{"formula": "hydroxylated α-Al2O3(0001) surface with 15.3 bridging OH groups per nm²", "case": "band of the Mo-F stretch of F bonded to Mo (mixed with the bend of OH bonded to two Al; the higher in wavenumber of 2 such; one mode per cell) at the reacting site before the step O-H* + O-MoF5* → (O)2MoF4* + HF (earlier: MoF6 binds at O-H and loses F as HF), 1.4 nm² per periodic cell", "xc": "r2SCAN+rVV10", "mean bond distance of the stretching bonds [Å]": 1.867, "k_∥ (Cartesian, interatomic, along the bond) [eV/Å²]": 20.9, "proportion of the band due to the named motion [%]": 66}
{"formula": "hydrogen-covered 2×1 silicon (001) surface", "case": "band of the Si-H stretch of SiH2 bonded to two Si (the higher in wavenumber of 2 such; one mode per cell) at the reacting site before the step H* + H* → H2(g) (with one atom from each of two neighbouring top atoms that aren't dimerised (SiH-H and GeH-H); each site atom also has an outer H), 2.4 nm² per periodic cell", "xc": "rev-vdW-DF2", "mean bond distance of the stretching bonds [Å]": 1.498}
{"formula": "α-cristobalite SiO2(101) with a single-silanol density of 4.9 nm⁻²", "case": "band of the O-H stretch of OH bonded to Si (2 modes per cell) at the reacting site before the step O-H* + HfCp(NMe2)3 → O-Hf(C5H5)(NMe2)2* + HNMe2, 1.6 nm² per periodic cell", "xc": "rev-vdW-DF2", "mean bond distance of the stretching bonds [Å]": 0.976}
{"formula": "clean AlN(10-10)", "case": "band of the N-N stretch of NH bonded to Al and N (mixed with the skeletal bend at Al bonded to four N; one mode per cell) at the reacting site after the step N2H4(g) → N2H3* + H* (at two bonded surface atoms (bare Al and bare N)), 1.2 nm² per periodic cell", "xc": "r2SCAN+rVV10", "remark": "the product may have lower forms", "mean bond distance of the stretching bonds [Å]": 1.475, "k_∥ (Cartesian, interatomic, along the bond) [eV/Å²]": 15.6, "proportion of the band due to the named motion [%]": 63}